First-principles data

Within GFN1-xTB (tight binding), monoclinic NbW2Se6 (space group Cm) is found to have a volume per atom of 18.1 Å³ per atom. Within SevenNet-0+D3(BJ) (machine-learned potential), rhombohedral SnS2 (space group R-3m) is found to have a volume per atom of 22.6 Å³ per atom.